YFI2 [P63/mmc], -1.5% biaxial strain in the (11-20) plane / r2SCAN+D3(BJ)-ATM / computed band gap: 2.93 eV
BeZn3Te4 [R3m] / DFT (PBEsol) / lowest optical phonon at the zone centre (negative if imaginary): 35.77 cm⁻¹
MgTiCuZn [F-43m], +3% biaxial strain in the (110) plane, other dimensions held / DFT (PBEsol) / density of states within about 0.2 eV of the Fermi level: 0.558 states/eV per atom / mean Fermi velocity: 3.995 10⁵ m/s / energy relative to the unstrained cell: 19.49 meV/atom / mean in-plane stress, positive in tension: 6.465 GPa
BaSnF6 [R-3m], -2% uniaxial strain along [11-20] / r2SCAN meta-GGA / computed band gap: 6.12 eV